We ran HISS on a hafnium–oxygen divacancy (V_Hf–V_O) in monoclinic hafnium oxide (P2₁/c) (O site in a shell of 3 Hf, mean radius 2.08 Å, charge states +1 and 0 with net moments of 1 μB and 0 μB respectively) (remark: this method missed its lab check) and found that its (+/0) donor level above the valence band is 1.95 eV and its donor ionization energy (+/0) is 4.63 eV.

When a Se-on-O substitution in HZO (P2₁) (ordered alloy, 2a site coordinated by 2 Zr, 1 Hf and 1 O at an average distance of 2.21 Å) is calculated with G0W0@r²SCAN + r²SCAN relaxation energies (remark: the host's gap may be too narrow; not converged with the cell's size; not checked against measurements), the (2+/0) transition level above the valence band is 2.10 eV.